Compound; Symmetry; Case; Theory; Remark; Result
wurtzite GaN with 41.7% Sc on the cation sublattice, the Sc atoms filling neighboring basal planes in turn; -; Ga28Sc20N48 periodic cell, no epitaxial constraint, relaxed lattice; r2SCAN+rVV10; -; "mean Bader charge of Sc 1.86 e; mean Bader charge of Ga 1.64 e; mean Bader charge of N -1.73 e"
otherwise clean Si0.5Ge0.5(001)-2×1, strained to the lattice of Si (−2.0%); -; reaction Cl* + H* → HCl(g) (recombinative desorption) at neighbouring atoms of two dimers in one row (Si-Cl and Ge-H), 2.36 nm² cell; r2SCAN+rVV10; one random arrangement of the alloy; zero-point correction to the reaction energy (to the separated products) -0.07 eV
molybdenum disilicide; -; (1 1 -1) facet, C11b structure, unreconstructed, vicinal to (110), second lowest-energy edge termination in PBEsol at midway chemical potentials, whose least coordinated atom is Si with 5 neighbours, stoichiometric; LDA on rescaled PBEsol geometries; not checked against measurements; work function 4.68 eV
OH-terminated amorphous HfO2 (6.7 OH nm⁻²); -; "reaction O-H* + Hf(OtBu)4 → O-Hf(OtBu)3* + tBuOH (Hf(OtBu)4 = tetrakis(tert-butoxo)hafnium) at a full inhibitor layer of bis(dimethylamino)dimethylsilane (bound by SiMe2(NMe2)2 + H* → SiC4H12N* + C2H7N; 1.7 per nm²), less one molecule per cell,, in-plane cell area 1.19 nm², pressure of the gas 10 Pa"; transition-state theory on optB88-vdW//r2SCAN+rVV10; "not checked against measurements; crowded by its periodic images; one patch of a glass that a learned potential made; with estimated vibrations"; "Arrhenius activation energy of the reaction from the adsorbed state (250 °C) 0.42 eV; log10 of the rate constant of the reaction from the adsorbed state in s⁻¹ (250 °C) 5.4"
InGaZnO4 quenched into the amorphous state at 270 K ps⁻¹; -; "Zn atom (bonded to 5 O; 3.45 Å from the defect) at an O vacancy holding one H (charge -1; as H on metal; the missing O was bonded to 2 In and 2 Ga; nearest metals Ga at 1.8 Å, Ga at 2.3 Å, In at 2.5 Å, Zn at 3.4 Å and In at 3.5 Å)"; LAK on r2SCAN geometries; "such values missed their lab check; a learned potential made the glass; the structure isn't a minimum in HSE06; it may ionize in a larger cell; metals trap two of the electrons, and in HSE06 such forms are almost never as stable as charge +1; includes a lasting rearrangement of the glass"; quadrupole coupling C_Q of ⁶⁷Zn 25.0 MHz
wurtzite aluminum nitride; -; Zn incorporated on the Al sublattice, spin magnetic moments of 2 and 1 μB in charge states +1 and 0, respectively; HISS; this method missed its lab check; "transition level above valence band (+1/0) 0.42 eV; transition level below conduction band (+1/0) 6.20 eV"
wurtzite Al0.75Sc0.25N co-doped with Hf on 2.08% of cation sites and C on 2.08% of anion sites; -; zero pressure, one Al35Sc12HfCN47 SQS; HSE06 hybrid DFT; -; "static permittivity perpendicular to c (at fixed strain) 9.03; static permittivity along c (at fixed strain) 12.70"
the gas-phase ion-pair formation e⁻ + Htriaz → triaz⁺ + H⁻ + e⁻; -; parent molecule: 1,3-diisopropyltriazene, triaz: the neutral radical of the 1,3-diisopropyltriazenido ligand; r2SCAN-D4//ωB97X-D3(BJ); not checked against measurements; thermochemical threshold energy at 0 K 9.34 eV
cadmium telluride; F-43m; slip by 1/6[11-2] on the (111) plane, glide set, εzz = −3% with z normal to the slip plane, energies as enthalpies at the resulting constant σzz; r2SCAN meta-GGA; not checked against measurements; "unstable stacking fault energy (relaxed only along the normal) 582 mJ/m²; fraction of the slip at the energy's maximum (relaxed only along the normal) 0.5; greatest restoring stress (relaxed only along the normal) 7.29 GPa; fault energy after the whole slip (relaxed only along the normal) 14.9 mJ/m²"
clean Co(0001); -; "surface Co atom (bonded to 9 Co, and to Cl of the adsorbate; 0.1 Å above the adsorbate-free surface's top heavy atom; one of 6 alike) beside reacted Cl2 (split into 2 × Cl (on Co)), areal coverage of 1.19 per square nanometer"; RPBE ΔSCF on r2SCAN+rVV10 geometries; "its calibration, in a metal, may not carry over; other products may be lower; about the mean of a spin-split line"; core-level Co 2p3/2 binding energy (from the Fermi level, calibrated to one measured line) 778.09 eV
amorphous Si3N4 with 4.3×10¹⁴ cm⁻² NH2 and 4.3×10¹⁴ cm⁻² NH; -; "reaction Mo(CO)6 → Mo(CO)5* + CO at a full inhibitor layer of acetic acid (bound by AcOH + NH2* → C2H3O2* + NH3; 4.3 per nm²), supercell area of 1.16 nm²"; r2SCAN+rVV10; "one patch of a glass that a learned potential made; the slab has a lower form"; "reacting Mo-N distance at the transition state 3.25 Å; reacting Mo-C distance at the transition state 3.18 Å"
amorphous SiO2 with 4.1 OH per nm²; -; "tricarbonyl(trimethylenemethane)ruthenium adsorbed on a full inhibitor layer of benzotriazole (bound by benzotriazole + OH* → C6H4N3* + H2O; 2.1 per nm²), less one molecule per cell,, 1.45 nm² cell"; transition-state theory on r2SCAN+rVV10; "not checked against measurements; one patch of a glass that a learned potential made; the reference layer relaxed to a lower form; the slab has a lower form; with estimated vibrations"; "Arrhenius activation energy of molecular desorption (250 °C) 0.62 eV; log10 of the prefactor of molecular desorption in s⁻¹ (250 °C) 17.6; log10 of the rate constant of molecular desorption in s⁻¹ (150 °C) 10.1; log10 of the rate constant of molecular desorption in s⁻¹ (250 °C) 11.6; log10 of the rate constant of molecular desorption in s⁻¹ (350 °C) 12.5"
gallium phosphide; F-43m; B_Ga at the (111) intrinsic stacking fault, charge state 0; r2SCAN (VASP); not checked against measurements; "segregation energy (on the site nearest the fault plane, negative if bound) 0.051 eV; segregation energy (on the lowest site near the fault, negative if bound) -0.006 eV"
diamond cubic silicon; Fd-3m; Sn-C pair (Sn_Si–C_i), charge -1, spin 1/2, about Cs symmetry, nucleus: Si with 4 Si at 2.35 to 2.36 Å, 4.17 Å from the atom with the most spin; r2SCAN on HSE06 geometries; probably depends on the cell's size; net spin on the atom (in its Voronoi cell) 0.002 electrons
clean Mo(110); -; HfCl4 adsorbed, supercell area of 1.12 nm²; transition-state theory on rev-vdW-DF2//r2SCAN+rVV10; this method missed its lab check on desorption; "Arrhenius activation energy of molecular desorption (250 °C) 2.77 eV; log10 of the rate constant of molecular desorption in s⁻¹ (150 °C) -15.9; log10 of the rate constant of molecular desorption in s⁻¹ (250 °C) -9.6; log10 of the rate constant of molecular desorption in s⁻¹ (350 °C) -5.3; log10 of the rate constant of molecular desorption in s⁻¹ (450 °C) -2.3"
Sr + Pt system (two neutral atoms in free space); -; spin-polarized (unrestricted), lowest state found; scalar-relativistic ωB97M-V; unlike r2SCAN's; net number of unpaired spins (0.45 Å apart) 2